First-principles data

Compound & System & Theory & Remark & Result \\
\hline
amorphous HfO2 with 6.7 OH per nm² & reaction O-H* + Ru(EtCp)2 → O-Ru(EtCp)* + EtCpH (Ru(EtCp)2 = bis(ethylcyclopentadienyl)ruthenium) at a full inhibitor layer of aniline (bound by aniline + OH* → C6H6N* + H2O; 4.2 per nm²), less one molecule per cell,, 1.19 nm² cell, gas at 10 Pa & transition-state theory on ωB97M-V//r2SCAN+rVV10 & not checked against measurements; no saddle was found; one patch of a glass that a learned potential made; the products lie above the transition state; with estimated vibrations & log10 of the reaction probability per collision (250 °C) -15.5 \\
gaseous PtBr4 & name: platinum tetrabromide & ωB97X-D3(BJ) & a ground state's spin is unsure & Hirshfeld charge on the Pt atom 0.37 e; Hirshfeld charge on each Br atom -0.09 e; Hirshfeld spin population on the Pt atom 0.81; Hirshfeld spin population on each Br atom 0.30 \\